DFT results

Al$_{2}$Ga$_{2}$In$_{3}$P$_{7}$ (space group R3m) (+2.4% biaxial strain parallel to (10$\bar{1}$0), zero out-of-plane strain) was studied in PET-OMat-S (machine-learned potential), where its strain energy per atom equals 13.16 meV/atom and its average in-plane stress (tensile positive) equals 3.606 GPa. Within GGA-PBE, MnNaH$_{3}$ (space group Pm$\bar{3}$m) (-0.75% (111) biaxial strain) (remark: not the ground state; doubtful: it includes the strain energy of another functional's geometry) is found to have a strain energy per atom of 1.968 meV/atom. Within PET-OMat-S (machine-learned potential), tungsten diarsenide (space group C2/m) (-2.4% biaxial strain parallel to (010), zero out-of-plane strain) is found to have a strain energy per atom of 23.55 meV/atom and an average in-plane stress (tensile positive) of -9.722 GPa. Within MACE-MPA-0 (machine-learned potential), AlHfCaSrO$_{6}$ (space group F$\bar{4}$3m) (-1.5% (001) biaxial strain) is found to have a strain energy per atom of 5.237 meV/atom and an average in-plane stress (tensile positive) of -4.644 GPa. Al$_{2}$GaB$_{2}$As$_{5}$ (space group Imm2) (-3% [100] uniaxial strain) was studied in MACE-MPA-0+D3(BJ) (machine-learned potential), where its strain energy per atom equals 5.229 meV/atom and its tension-positive uniaxial stress equals -2.886 GPa. half-Heusler yttrium platinum bismuthide (+1% [111] uniaxial strain) was studied in GGA-PBE, where its strain energy per atom equals 0.738 meV/atom and its tension-positive uniaxial stress equals 0.997 GPa. zinc-blende CdTe (space group F-43m) (+1.6% uniaxial strain along [001]) was studied in MACE-MPA-0 (machine-learned potential), where its strain energy per atom equals 0.565 meV/atom and its tension-positive uniaxial stress equals 0.321 GPa. Within PET-OMat-S (machine-learned potential), PtMg$_{2}$ (space group P6$_{2}$22) (+2% (10$\bar{1}$0) biaxial strain) is found to have a strain energy per atom of 6.453 meV/atom and an average in-plane stress (tensile positive) of 2.633 GPa. Within GGA-PBE, Ga$_{3}$InSb$_{4}$ (space group P3m1) (+3% (0001) biaxial strain) is found to have a strain energy per atom of 15.89 meV/atom and an average in-plane stress (tensile positive) of 2.532 GPa. theta-Al2O3 (space group C2/m) (+4.5% shear strain between [010] and [100]) was studied in rigid-ion Morse (force field), where its strain energy per atom equals 6.975 meV/atom and its shear stress component equals 5.567 GPa. ZnMg$_{3}$O$_{4}$ (space group Pm$\bar{3}$m) (+1.2% [111] uniaxial strain) was studied in PET-MAD-S 1.6 (machine-learned potential), where its strain energy per atom equals 1.394 meV/atom and its tension-positive uniaxial stress equals 3.892 GPa. Within MACE-MPA-0 (machine-learned potential), T′-phase praseodymium cuprate (+0.5% (001) biaxial strain) is found to have a strain energy per atom of 0.701 meV/atom and an average in-plane stress (tensile positive) of 1.571 GPa. Na9Ga4 (space group Cmcm) (-4.5% biaxial strain in the (001) plane) was studied in PET-OMat-S (machine-learned potential), where its strain energy per atom equals 14.62 meV/atom and its average in-plane stress (tensile positive) equals -2.032 GPa. SbVSe2Te2 (space group P2/m) (-1% biaxial strain in the (100) plane) was studied in GGA-PBEsol (remark: doubtful), where its strain energy per atom equals 1.259 meV/atom. Li2PdH4 (space group I4/mmm) (+3% biaxial strain in the (001) plane) was studied in GGA-PBE, where its strain energy per atom equals 3.951 meV/atom and its average in-plane stress (tensile positive) equals 2.391 GPa. Within PW91, NaI (space group Fm-3m) (+0.8% biaxial strain in the (110) plane) is found to have a strain energy per atom of 0.368 meV/atom and an average in-plane stress (tensile positive) of 0.217 GPa. Within PBE+D3(BJ), GaIn$_{3}$O$_{6}$ (space group R3) (+2.25% shear deformation between [0001] and [11$\bar{2}$0]) is found to have a strain energy per atom of 1.168 meV/atom and a shear stress component of 1.346 GPa. Al$_{2}$SeS (space group P$\bar{6}$m2) (-2.25% (0001) biaxial strain) was studied in PET-OMAD-S+D3(BJ) (machine-learned potential), where its strain energy per atom equals 8.630 meV/atom and its average in-plane stress (tensile positive) equals -2.959 GPa. Within CHGNet 0.3.0 (machine-learned potential), CuCoFe$_{2}$ (space group P2/m) (+1.2% (001) biaxial strain) is found to have a strain energy per atom of 2.478 meV/atom and an average in-plane stress (tensile positive) of 2.682 GPa. Within PET-OMat-S (machine-learned potential), CdAuSb (space group F$\bar{4}$3m) (+2.4% [001] uniaxial strain) is found to have a strain energy per atom of 0.523 meV/atom and a tension-positive uniaxial stress of 0.263 GPa. Al5PAs4 (space group I-4) (-4.5% biaxial strain in the (001) plane, other dimensions held) was studied in GFN1-xTB (tight binding), where its strain energy per atom equals 46.19 meV/atom and its average in-plane stress (tensile positive) equals -8.554 GPa. Within SevenNet-l3i5 (machine-learned potential), NbTa$_{2}$N$_{3}$ (space group R32) (-0.8% (10$\bar{1}$0) biaxial strain) is found to have a strain energy per atom of 3.082 meV/atom and an average in-plane stress (tensile positive) of -5.628 GPa. WGa$_{3}$In$_{3}$O$_{12}$ (space group R3) (+2% (0001) biaxial strain) was studied in PET-OMat-S (machine-learned potential), where its strain energy per atom equals 4.405 meV/atom and its average in-plane stress (tensile positive) equals 2.695 GPa. Within GGA-PBEsol, Ga$_{5}$As$_{4}$Sb (space group Imm2) (+1.5% (010) biaxial strain) (remark: doubtful) is found to have a strain energy per atom of 4.261 meV/atom. Co$_{12}$TaTi$_{3}$ (space group R$\bar{3}$m) (+2.4% (0001) biaxial strain) was studied in MACE-MPA-0 (machine-learned potential), where its strain energy per atom equals 16.80 meV/atom and its average in-plane stress (tensile positive) equals 9.058 GPa. Within r2SCAN meta-GGA, cuprous oxide (space group Pn$\bar{3}$m) (+2.4% biaxial strain parallel to (001), zero out-of-plane strain) (remark: doubtful) is found to have a strain energy per atom of 10.89 meV/atom. PtSn$_{3}$S$_{8}$ (space group R$\bar{3}$m) (+1.6% (0001) biaxial strain) was studied in PET-OMAD-S (machine-learned potential), where its strain energy per atom equals 2.727 meV/atom and its average in-plane stress (tensile positive) equals 1.193 GPa. Within PET-OMat-S (machine-learned potential), Cu$_{3}$YBa$_{2}$O$_{8}$ (space group P4/mmm) (-0.75% (100) biaxial strain) is found to have a strain energy per atom of 0.795 meV/atom and an average in-plane stress (tensile positive) of -1.315 GPa. type-VIII clathrate silicon (+1.2% [001] uniaxial strain) was studied in GFN1-xTB (tight binding), where its strain energy per atom equals 0.957 meV/atom and its tension-positive uniaxial stress equals 1.064 GPa. Within MACE-MPA-0 (machine-learned potential), Ni$_{2}$PdPtFe$_{2}$ (space group P2/m) (+0.75% shear deformation between [001] and [010]) is found to have a strain energy per atom of 0.161 meV/atom and a shear stress component of 0.516 GPa. Within GGA-PBEsol, wurtzite LiBr (space group P63mc) (-4.5% uniaxial strain along [1-100], other dimensions held) is found to have a strain energy per atom of 5.054 meV/atom and a tension-positive uniaxial stress of -1.390 GPa. Within GGA-PBEsol, Pb$_{4}$Au (space group Ccce) (+1.8% shear deformation between [100] and [001]) (remark: doubtful) is found to have a strain energy per atom of 0.354 meV/atom.